When Si segregated at the Σ5 (210)[001] symmetric tilt grain boundary in bcc W (areal solute density 1/0.90 nm⁻²) is calculated with GGA-PBEsol (remark: the same calculation in r2SCAN missed its lab check), the segregation energy from a substitutional site in bulk W (negative if bound) (most stable site) is -2.06 eV.